{"formula": "clean (100) surface of TiN", "case": "reaction N2H4 → NHNH2* + H* (dissociative adsorption), slab model with a 1.16 nm² lateral cell", "xc": "rev-vdW-DF2//r2SCAN+rVV10", "remark": "not checked against measurements; its electronic state is in doubt", "adsorption energy before reaction (negative if bound) [eV]": -1.09, "reaction energy (from the separated reactants to the product) [eV]": -0.38, "reaction energy (from the separated reactants to the product, at the best site found) [eV]": -0.80}
{"formula": "amorphous Si2N2O surface with NH2, OH and NH densities of 1.7, 3.4 and 3.4 nm⁻², respectively", "case": "F atom (in C2HF3O2; bonded to C; one of 3 alike) of reacted CF3COOH (inserted into a surface Si-N bond), surface coverage 0.85 nm⁻²", "xc": "PBEsol ΔSCF on r2SCAN+rVV10 geometries", "remark": "not checked against measurements; one small patch, and a learned potential made the glass; the surface is metastable, as it has a lower form; other products may be lower", "core-level F 1s binding-energy shift (relative to F bonded to C in gaseous CF3COOH) [eV]": -1.45}
{"formula": "monoclinic ZrO2", "sg": "P21/c", "case": "Mg on Zr's site next to Nb on Zr's site, in its lowest form at each charge", "xc": "HSE06", "remark": "not checked against measurements", "change in formation energy at a hydrostatic volume change of -1.5% (charge -1, Fermi level at the valence band top) [meV]": -69, "change in formation energy at a hydrostatic volume change of +1.5% (charge -1, Fermi level at the valence band top) [meV]": 78, "change in formation energy at -2% biaxial strain in the (001) plane (charge -1, Fermi level at the valence band top) [meV]": -116, "change in formation energy at +2% biaxial strain in the (001) plane (charge -1, Fermi level at the valence band top) [meV]": 96, "change in formation energy at -1% strain under uniaxial stress along [100] (charge -1, Fermi level at the valence band top) [meV]": 11, "change in formation energy at +1% strain under uniaxial stress along [100] (charge -1, Fermi level at the valence band top) [meV]": -9}
{"formula": "first transition state in the aqueous cleavage of the Si-O bond of SiF3-OGa(OH)2(H2O) (a cluster model of a silicate of Ga) by HF2⁻", "case": "3 further explicit waters, etchant at 1 mol/L, associative path; at this point: Si-F forms and H transfer", "xc": "B3LYP-D4/C-PCM", "Si-O distance (bond to the leaving group) [Å]": 1.575, "magnitude of the imaginary frequency [cm-1]": 79, "Si-F distance (forming bond) [Å]": 2.427, "angle between the forming bond and the bond to the leaving group [degrees]": 85}
{"formula": "an extra La atom in amorphous Ta39Al14N47", "case": "relaxed from the largest voids, mean over sites", "xc": "r2SCAN", "remark": "not checked against measurements; a learned potential made the glass", "solution energy (against bulk La) [eV]": 0.36}
{"formula": "Al8Mo3", "sg": "C2/m", "case": "nitrogen in an interstitial position paired with a missing aluminum atom (N_i–V_Al), Al(4i) vacancy, first neighbor Al at 2.68 Å, β = 101°", "xc": "LAK + defect scattering theory", "remark": "not checked against measurements; only the initial slope, as a whole at.% may add far less", "residual resistivity in the dilute limit (averaged over directions) [μΩ cm per at.%]": 2610}
{"formula": "AlN(10-10) with coadsorbed NH2 (one on each surface Al) and H (one on each surface N)", "case": "etch step *Al + *NH2 + HI(g) → *Al-I + NH3(g) (HI turning NH2 into NH3), simulation box with 0.93 nm² in-plane area", "xc": "HSE06-D3(BJ)//r2SCAN+rVV10", "calculated gap of the thin slab with its surface states (before the step) [eV]": 4.92, "highest occupied level of the slab (before the step, relative to vacuum) [eV]": -5.92, "lowest unoccupied level of the slab (before the step, relative to vacuum) [eV]": -1.00, "calculated gap of the thin slab with its surface states (after the step, with any gaseous product gone) [eV]": 4.77, "highest occupied level of the slab (after the step, with any gaseous product gone, relative to vacuum) [eV]": -6.35, "lowest unoccupied level of the slab (after the step, with any gaseous product gone, relative to vacuum) [eV]": -1.58}
{"formula": "wurtzite-structured AlN(0001) thin film with ruthenium (0001) top and bottom electrodes shorted together", "case": "8 cation planes thick, hcp Ru strained to fit the film, abrupt single-domain model, with 1/3 H added for each outermost cation at its top interface, polarized away from the top interface, planes counted from the interface that the polarization points away from", "xc": "r2SCAN+rVV10", "remark": "not checked against measurements", "out-of-plane polar cation-anion offset in cation plane 1 [Å]": 0.56, "out-of-plane polar cation-anion offset in cation plane 2 [Å]": 0.59, "out-of-plane polar cation-anion offset in cation plane 3 [Å]": 0.59, "out-of-plane polar cation-anion offset in cation plane 4 [Å]": 0.59, "out-of-plane polar cation-anion offset in cation plane 5 [Å]": 0.59, "out-of-plane polar cation-anion offset in cation plane 6 [Å]": 0.59}
{"formula": "β-gallium oxide", "case": "zirconium on the gallium site paired with a missing gallium atom (Zr_Ga–V_Ga), at Ga sites with 4 O neighbors (average 1.84 Å) and 4 O neighbors (average 1.84 Å), spin moment 1 μB in the -1 charge state and 0 μB in the -2 charge state, with the -1 charge state in a metastable structure", "xc": "HSE06", "remark": "it has rearranged away from the named sites; one charge is never the lowest (negative U); the carrier changes its orbital on the way; such barriers missed their lab check, and real ones can be far lower", "classical capture barrier from the configuration-coordinate curves (electron capture at charge -1) [eV]": 0.34, "Marcus capture barrier (electron capture at charge -1) [eV]": 0.46}
{"formula": "Cl/Cu(111) at a coverage of 9.1 atoms/nm²", "case": "recoil ejection of CuCl from the surface, recoil of 5.297 eV along the outward normal given to the entire CuCl group with the ligands it shares with neighbours, 9 Cu–Cu, 2 Cu–Cl and 2 Cl–Cu surface bonds, Cu 1.60 Å beneath the top atom, cell area 0.66 nm², 0 K, one trajectory", "xc": "r2SCAN molecular dynamics", "magnetic moment within the CuCl's atomic spheres (at 150.13 fs) [μB]": 0.00, "magnetic moment within the CuCl's atomic spheres (at 181.39 fs) [μB]": 0.00, "magnetic moment within the CuCl's atomic spheres (at 221.58 fs) [μB]": 0.00, "magnetic moment within the CuCl's atomic spheres (at 270.7 fs) [μB]": 0.00}
{"formula": "a-In–Ga–Zn–O with cation ratio In:Ga:Zn = 3:2:1", "case": "In atom (bonded to 6 O; 3.97 Å from the defect) at an O vacancy holding one H (charge -1; as H on metal; the missing O was bonded to 1 In, 1 Ga and 1 Zn; nearest metals In at 1.9 Å, Ga at 2.0 Å, Zn at 2.4 Å, In at 2.5 Å and Ga at 3.0 Å)", "xc": "r2SCAN", "remark": "not checked against measurements; a learned potential made the glass; it may ionize in a larger cell; metals trap two of the electrons, and in HSE06 such forms are almost never as stable as charge +1; includes a lasting rearrangement of the glass; without the cell's charged background, about 0.2 eV higher per unit of positive charge; with the core hole its sign may differ", "initial-state In 1s binding-energy shift (relative to its element's mean in the defect-free film) [eV]": -0.14, "initial-state In 1s binding-energy shift (relative to the same atom without the defect) [eV]": 0.03}
{"formula": "silver segregated at the Mo(110)∥TiN(001) coincidence interface", "case": "1 solute per 0.84 nm², 12:10 surface unit cell match, twist angle 26.2°, TiN strain -1.9% and -4.1%", "xc": "r2SCAN", "remark": "not checked against measurements; an idealized interface, with no sites tried inside the TiN; the fracture surfaces are metastable", "free-surface segregation energy from a substitutional site in bulk Mo (negative if bound) (solute on the Mo fracture surface) [eV]": -2.42}
{"formula": "isolated Ni adatom at a close-packed step edge of Au(100)", "xc": "transition-state theory on r2SCAN+rVV10", "remark": "this method missed its lab check on barriers", "rate per path of hopping along the step's foot (25 °C) [s⁻¹]": 330, "rate per path of hopping along the step's foot (100 °C) [s⁻¹]": 37000, "rate per path of hopping along the step's foot (250 °C) [s⁻¹]": 8.1e+06, "rate per path of hopping along the step's foot (400 °C) [s⁻¹]": 1.6e+08}
{"formula": "aqueous-phase conversion of [Sc(C6H6O7)(H2O)4]⁺ to [Sc(C6H5O7)(H2O)4] with release of H⁺", "case": "ligand, in any protonation state: citrate", "xc": "ωB97M-V/SMD//B3LYP-D4 with no outer waters and a literature proton hydration energy", "remark": "this method missed its lab check; the method's mean absolute error on like measurements is 4.1 log units", "pKa at 25 °C": 0.1, "standard Gibbs energy of reaction at 25 °C [kJ/mol]": 0.5}
{"formula": "Si3H8 adsorbed on Si-terminated MnP-type RhSi(011) (axes b < a < c) precovered with 4.4 CH2CHCH2 per nm²", "case": "slab area 1.58 × 10⁻¹⁴ cm² per cell", "xc": "optB88-vdW//rev-vdW-DF2", "remark": "the same calculation in rev-vdW-DF2 missed its lab check on clean surfaces", "adsorption energy (negative if bound) [eV]": -0.61}
{"formula": "isolated Ru adatom at a close-packed step edge of Nb(110)", "xc": "RPBE", "remark": "the adatom is metastable, as it's lower once it enters or rearranges the surface; the slab's magnetism may be an artefact", "energy at the step's foot relative to the terrace [eV]": -0.622}
{"formula": "rutile (titanium dioxide)", "case": "rhenium on the titanium site (Re_Ti), total magnetization (μB): 2 for q = +1, 3 for q = 0, metastable minimum for q = +1", "xc": "HISS", "remark": "the carrier changes its orbital on the way; depends on the cell's size; the host also self-traps holes; from an extrapolated curve; such barriers missed their lab check, and real ones can be far lower", "classical capture barrier from the configuration-coordinate curves (hole capture at charge 0) [eV]": 0.73}
{"formula": "ordered Hf0.5Zr0.5O2", "sg": "Pc", "case": "germanium on the hafnium site (Ge_Hf), total magnetic moment 1 μB for q = -1 and 0 μB for q = -2", "xc": "HSE06", "remark": "one charge is never the lowest (negative U)", "transition level above valence band (-1/-2) [eV]": 3.60, "transition level below conduction band (-1/-2) [eV]": 2.02}
{"formula": "mono-F diamond(100)-(2×1), one F per dimer atom", "case": "etch step (*C)2(*CF)CF + F(g) → (*C)2CF2 + *CF• (F• breaking the C-C dimer bond), periodic surface cell, 1.01 nm² in area", "xc": "RPBE//r2SCAN+rVV10", "remark": "r2SCAN+rVV10 missed its lab check on barriers; semilocal DFT tends to lower or remove radicals' barriers", "activation barrier (from the adsorbed state) [eV]": 2.94, "transition-state energy (relative to the separated reactants) [eV]": 2.92, "reverse barrier [eV]": 0.75}
{"formula": "amorphous In-Ga-Zn oxide (In:Ga:Zn = 1:4:1)", "case": "O vacancy holding one H (charge 0; as H on metal; the missing O was bonded to 3 Ga; nearest metals Ga at 1.8 Å, Ga at 2.1 Å, Ga at 2.3 Å, Zn at 2.8 Å and Ga at 3.1 Å)", "xc": "LAK on r2SCAN geometries", "remark": "not checked against measurements; a learned potential made the glass; this form is never the stable one in HSE06", "standard deviation of the whole ESR pattern from In, Ga and H hyperfine splittings [mT]": 179.4, "standard deviation of the whole ESR pattern from In, Ga and H hyperfine splittings (without the nucleus that adds most) [mT]": 15.8, "participation ratio of the spin (as a share of a cell of about 170 atoms)": 0.020}
{"formula": "VN", "sg": "P-6m2", "case": "Fe migration by the vacancy mechanism, on V's site, paired with a vacancy of V", "xc": "RPBE on r2SCAN geometries", "remark": "not checked against measurements", "solute-vacancy binding energy (positive if they attract) [eV]": 0.04}
{"formula": "β-silicon nitride", "case": "silicon-on-nitrogen antisite defect paired with hydrogen in an interstitial position (Si_N–H_i), 3-fold Si-coordinated N site, mean distance 1.74 Å, total magnetic moment 1 μB for q = -1 and 0 μB for q = -2, metastable configuration for q = -1", "xc": "r2SCAN + one-dimensional multiphonon theory with HSE06 coupling", "remark": "one charge is never the lowest (negative U); the pair isn't bound at some charges; depends on where the coupling is taken; such values missed their lab check badly, and real capture can be far faster", "direct multiphonon capture cross-section at 300 K (electron capture at charge -1) [cm²]": 7.9e-19}
{"formula": "OH-terminated α-cristobalite SiO2(101) with 4.9 single Si-OH groups per nm²", "case": "band of the O-H stretch of weakly hydrogen-bonded OH bonded to Si (the 3rd highest in wavenumber of 3 such; one mode per cell) at the reacting site after the step Zr-O-H* + HfCl4 → Zr-O-HfCl3* + HCl (earlier: ZrCl4 binds at O-H and loses Cl as HCl, then H2O replaces the grafted group's Cl with OH, releasing HCl (three times)), computational cell 1.6 nm² in area", "xc": "rev-vdW-DF2", "remark": "such values missed their lab check in r2SCAN+rVV10; the product may have lower forms", "harmonic wavenumber [cm-1]": 3480}
{"formula": "reaction MoH2Cp2* → MoHCp2* + H* on Mo(321) precovered with 6.6 CO per nm²", "case": "slab area 1.67 × 10⁻¹⁴ cm² per cell", "xc": "harmonic transition-state theory on optB88-vdW//rev-vdW-DF2", "remark": "the same calculation in rev-vdW-DF2 missed its lab check on clean surfaces' barriers; may be too fast, as any rise to the separated fragments isn't counted", "log10 of the reaction probability per collision from the gas (300 °C, if the layer doesn't block it)": 0.0}
{"formula": "reaction of Mo(CH3O)Cl4 with CH3OH to form Mo(CH3O)2Cl3 and HCl in the gas phase", "xc": "ωB97M-V//ωB97X-D3(BJ)", "remark": "this method missed its lab check on activation energies", "activation enthalpy at 298 K (from separated reactants, doublet path) [kJ/mol]": -15.8}
{"formula": "an O vacancy with 2 N in place of 2 O beside it near the interface of amorphous HfO2 on amorphous SiO2", "case": "0.3 Å into the amorphous HfO2 from interface 1", "xc": "r2SCAN", "remark": "one site in one model; involves a charge at which two N have bonded as N2 or its anion; the defect moves or rebonds away from this site; an unsure charge correction; the same calculation in HSE06 missed its lab check", "transition level above valence band of amorphous HfO2 (+6/+5) [eV]": 0.39, "transition level above valence band of amorphous HfO2 (+5/+4) [eV]": 1.02}
{"formula": "yttrium-doped HfO2 in the polar Pca2_1 phase, Y on 6.25% of cation sites with compensating V_O on 1.56% of O sites", "case": "(001) film, in-plane biaxial strain +2%, a single quasi-random Hf30Y2O63 configuration, best (lowest) unconstrained path found for reversing P in 32 f.u.", "xc": "HSE06 on r2SCAN+rVV10 geometries", "remark": "the saddle is unconfirmed", "calculated band gap (at the transition state) [eV]": 5.18}
{"formula": "ZnSnO3 (amorphous)", "case": "reaction Zn-O + H2O → Zn-OH + H-O of one molecule with one Zn-O bond, single 2.01 Å bond chosen for low ETS, 4 O around the attacked Zn, 2 Sn and 1 Zn around the leaving O, whose other bonds make 98° and 132° with this one", "xc": "r2SCAN+rVV10", "remark": "not checked against measurements; a learned potential made the glass; other bonds change too; the search is unsure in glasses with a metal; includes a lasting rearrangement of the glass", "energy of the molecule beside the bond before it reacts (relative to the free gas and the empty glass) [eV]": -0.53}
{"formula": "Si0.75Ge0.25(110)/SiO2 interface with Si0.75Ge0.25 pseudomorphically strained to Si", "case": "Si dangling bond (backed by three Si, a centre of the Pb family) near the interface, 0.7 Å into the Si0.75Ge0.25 from interface 2, total charge 0, reaction: Si• + HF → Si-F + H", "xc": "RPBE", "remark": "one path at one site in one model; the released atom ends up bonded, not free; not checked against measurements", "forward barrier [eV]": 0.79, "reverse barrier [eV]": 1.13, "reaction energy (final less initial state) [eV]": -0.34}
{"formula": "amorphous Ga-Zn-O with Ga:Zn = 1:1", "case": "Zn atom (bonded to 4 O; 2.59 Å from the defect) at interstitial H (charge -1; as a hydroxyl; nearest metals Ga at 2.5 Å, Ga at 2.6 Å, Zn at 2.6 Å, Zn at 2.9 Å and Zn at 3.4 Å)", "xc": "LAK on r2SCAN geometries", "remark": "such values missed their lab check; a learned potential made the glass; metals trap two of the electrons; includes a lasting rearrangement of the glass; the sign means little, as η is near 1", "quadrupole coupling C_Q of ⁶⁷Zn [MHz]": -26.0}
{"formula": "amorphous In-Ga-O with In:Ga = 1:2", "case": "O atom (bonded to 3 Ga at 1.82 to 1.99 Å), no defects, quench #4", "xc": "r2SCAN", "remark": "such values missed their lab check; a learned potential made the glass", "quadrupole coupling C_Q of ¹⁷O [MHz]": 5.37, "field-gradient asymmetry η": 0.52}
{"formula": "gaseous InMe2(NMe3)", "case": "name: dimethyl(trimethylamine)indium", "xc": "binary-encounter-Bethe (BEB) theory on G0W0 levels//ωB97X-D3(BJ)", "remark": "not checked against measurements", "electron-impact ionization rate coefficient (Maxwellian electrons, kT = 2 eV) [m³/s]": 1.7e-15, "electron-impact ionization rate coefficient (Maxwellian electrons, kT = 3 eV) [m³/s]": 8.4e-15, "electron-impact ionization rate coefficient (Maxwellian electrons, kT = 5 eV) [m³/s]": 4e-14, "electron-impact ionization rate coefficient (Maxwellian electrons, kT = 10 eV) [m³/s]": 1.8e-13}